Compound; Case; Theory; Remark; Shortest non-bonded adsorbate Br to surface Hf distance [angstrom]; Maximum change in Br–Si bond length upon adsorption [angstrom]
SiBr4 on fluorinated monoclinic HfO2(-111) with 18.3 F/nm²; undissociated, 0.76 molecules/nm²; r2SCAN+rVV10; the surface is metastable, as it has a lower form; 3.85; 0.024